{"compound": "a shorted capacitor of tetragonal (P4mm) BaTiO3 (001) on SrO-ended SrRuO3(001) and under Ag(001)", "system": "17 cation planes thick, ending in TiO2, cubic perovskite SrRuO3 and fcc Ag strained to fit the film, abrupt single-domain model, polarized away from the top interface, reached by spontaneous reversal from the opposite polarity", "method": "r²SCAN+rVV10", "remark": "not checked against measurements", "out-of-plane strain at the film center relative to bulk with the same in-plane lattice parameters [%]": 0.1, "average out-of-plane polar off-centering of cations relative to anions in the bulk [Å]": 0.14}